When the band of the O-H stretch of OH bonded to Si (2 modes per cell) at the reacting site before the step O-H* + InMe3 → O-InMe2* + CH4 on α-cristobalite SiO2(101) slab bearing 4.9 single silanols (≡Si-OH) per square nanometer of surface (computational cell 1.6 nm² in area) is calculated with r2SCAN+rVV10 (remark: not checked against measurements), the infrared intensity I_⊥ (per cell, field perpendicular to the surface plane) is 8.9 km/mol.
We ran GGA-PBEsol on the band of the bend of SiH bonded to two Cl and Si (the higher in wavenumber of 2 such; one mode per cell) at the reacting site after the step SiHCl3(g) → SiHCl2* + Cl* (at two bonded surface atoms (bare Si and bare Si)) on otherwise hydrogen-covered silicon (110) face (computational cell 1.3 nm² in area) (remark: not checked against measurements; the product may have lower forms) and found that its infrared intensity I_⊥ (per cell, field perpendicular to the surface plane) is 1.2 km/mol.
When the band of the umbrella of CH3 bonded to N (2 modes per cell) at the reacting site after the step O-H* + SiMe2(NMe2)2 → O-SiMe2(NMe2)* + HNMe2 on hydroxylated (0001) surface of α-Al2O3 at a bridging OH coverage of 15.3 nm⁻² (computational cell 1.4 nm² in area) is calculated with GGA-PBEsol (remark: not checked against measurements; the product may have lower forms), the infrared intensity I_⊥ (per cell, field perpendicular to the surface plane) is 0.3 km/mol.
When the band of the C-C stretch of CH3 bonded to C (mixed with the rock of CH3 bonded to C; the lower in wavenumber of 2 such; one mode per cell) at the reacting site after the step Hf(NEtMe)4 → Hf(NEtMe)3* + NEtMe* on bare (0001)-oriented β-Si3N4 surface (computational cell 1.5 nm² in area) is calculated with r2SCAN+rVV10 (remark: not checked against measurements; the product may have lower forms), the infrared intensity I_⊥ (per cell, field perpendicular to the surface plane) is 11 km/mol.